DFT results

Within r²SCAN, the (010) facet of orthorhombic bismuth manganese trioxide (BiO termination above O and, on the other side, O termination above Mn) is found to have an average surface energy of the two slab faces of 0.67 J/m² and a tensile surface stress averaged over both faces and all in-plane directions of 1.4 N/m.
The (101̄2) facet of trigonal CoMnGe (P3m1, no. 156) (Ge termination above Co and 2 Mn and, on the other side, Co termination above Ge and 2 Mn) was studied in r²SCAN, where its average surface energy of the two slab faces equals 1.29 J/m² and its tensile surface stress averaged over both faces and all in-plane directions equals 1.4 N/m.
Within r²SCAN, the (100) facet of cubic IrNi₇ (Fm3̄m, no. 225) (Ni₃Ir termination above 4 Ni and, on the other side, 4 Ni termination above Ni₃Ir) is found to have an average surface energy of the two slab faces of 2.55 J/m² and a tensile surface stress averaged over both faces and all in-plane directions of 2.3 N/m.
The (001) facet of tetragonal AlInAg₂Te₄ (I4̄, no. 82) (half a plane of AgIn termination above 2 Te) was studied in r2SCAN+rVV10, where its average surface energy of the two slab faces equals 0.60 J/m², its onset of empty surface states below the bulk CB edge equals 0.46 eV and its tensile surface stress averaged over both faces and all in-plane directions equals 0.6 N/m.
Within r²SCAN, the (11-21) surface of Sc3Ni2Zn3 (P-62m) (ending in 2 Ni over 2 Sc and, on the other side, ending in Zn over Sc) is found to have an average surface energy of the two slab faces of 1.36 J/m² and a tensile surface stress averaged over both faces and all in-plane directions of 0.9 N/m.
The (31-3) surface of HgCdTe2 (Cm) (ending in HgCdTe2 over HgCdTe2) was studied in r2SCAN+rVV10, where its average surface energy of the two slab faces equals 0.28 J/m² and its tensile surface stress averaged over both faces and all in-plane directions equals 0.3 N/m.
The (210) facet of cubic AlIn₃As₄ (P4̄3m, no. 215) (As termination above 2 In and, on the other side, As termination above InAl) was studied in r2SCAN+rVV10, where its average surface energy of the two slab faces equals 0.97 J/m² and its tensile surface stress averaged over both faces and all in-plane directions equals 1.5 N/m.
Within r²SCAN, the (001) facet of fct iron platinum (Fe termination above Pt and, on the other side, Pt termination above Fe) is found to have an average surface energy of the two slab faces of 2.37 J/m² and a tensile surface stress averaged over both faces and all in-plane directions of 2.4 N/m.
The (0001) facet of trigonal In₂AuNi (P3̄m1, no. 164) (Au termination above In and, on the other side, In termination above Ni) was studied in r²SCAN, where its average surface energy of the two slab faces equals 1.22 J/m² and its tensile surface stress averaged over both faces and all in-plane directions equals 0.3 N/m.
Within r²SCAN, the (101̄1) facet of hexagonal Ni₅Sc (P6/mmm, no. 191) (ScNi₂ termination above Ni and, on the other side, Ni termination above Ni and Ni) is found to have an average surface energy of the two slab faces of 2.22 J/m² and a tensile surface stress averaged over both faces and all in-plane directions of 1.7 N/m.
The (101̄0) facet of hexagonal Pd₃B (P6₃22, no. 182) (2 Pd termination above Pd₂B and, on the other side, Pd₂B termination above Pd₂B) was studied in r²SCAN, where its average surface energy of the two slab faces equals 1.70 J/m² and its tensile surface stress averaged over both faces and all in-plane directions equals 1.2 N/m.
The (101) facet of tetragonal Cu₂BiYO₂S₂ (P4mm, no. 99) (Y termination above CuO and, on the other side, Bi termination above CuO) was studied in r²SCAN, where its average surface energy of the two slab faces equals 0.83 J/m² and its tensile surface stress averaged over both faces and all in-plane directions equals 0.7 N/m.
The (0001) surface of Zr5AlSn3 (P63/mcm) (ending in Zr3Sn3 over Zr2Al and, on the other side, ending in Zr2Al over Zr3Sn3) was studied in r²SCAN, where its average surface energy of the two slab faces equals 1.73 J/m² and its tensile surface stress averaged over both faces and all in-plane directions equals 1.5 N/m.
Within r²SCAN, the (010) facet of orthorhombic IrSrO₄ (Pbcm, no. 57) (2 O termination above O and, on the other side, Sr termination above 2 O) is found to have an average surface energy of the two slab faces of 0.96 J/m² and a tensile surface stress averaged over both faces and all in-plane directions of 0.0 N/m.
The (331) surface of LiAuSb (F-43m) (ending in Li over Au and, on the other side, ending in Sb over Au) was studied in r²SCAN, where its average surface energy of the two slab faces equals 0.28 J/m² and its tensile surface stress averaged over both faces and all in-plane directions equals 0.2 N/m.
The (110) facet of tetragonal AlGa₂Ag₃Se₆ (I4̄, no. 82) (3 Se termination above Ag₃GaAl₂ and, on the other side, 3 Se termination above Ag₃Ga₃) was studied in r²SCAN, where its average surface energy of the two slab faces equals 0.37 J/m² and its tensile surface stress averaged over both faces and all in-plane directions equals 0.7 N/m.